First-principles data

formula; space group; system; functional; result
Mo2NbW5; I4/mmm, No. 139; titanium substitutional on niobium, substituted fraction x = 1/4; r2SCAN; electronic density of states near the Fermi level (within about 0.4 eV) 0.415 states/eV per atom
AlMn; Pm-3m, No. 221; germanium substitutional on manganese, substituted fraction x = 1/16; LDA; "electronic density of states near the Fermi level (within about 0.4 eV) 1.024 states/eV per atom; near-EF spin polarization -65.86 %; total spin moment per cell 25.42 Bohr magnetons; largest local magnetic moment (spin contribution) 2.134 Bohr magnetons"